Simulation summary

At the PBEsol level, the (010) surface of W2Si (space group Fddd) (4.2 Å film) shows a calculated energy band gap of 0.00 eV. According to HSE06, tin-site silicon in Cu₂ZnSnS₄ (space group I4̄) (12.5% Si) has a calculated largest gap near EF of 1.544 eV and a calculated occupied-unoccupied gap of 1.544 eV. According to HSE06, tantalum-site tungsten (next to 3 Mo and 11 Ta) in Ta₆Mo (space group R3̄m) (1 in 24) has a mean density of states in a window of roughly ±0.4 eV centred on EF of 0.881 states/eV per atom. According to HSE12s, Zr substituting for Fe in L12 FePd3 (space group Pm-3m) (1 in 8) has a mean density of states in a window of roughly ±0.4 eV centred on EF of 0.363 states/eV per atom, a spin polarization near EF of -31.56 % and a maximum spin magnetic moment on a single atom of 4.045 μ_B.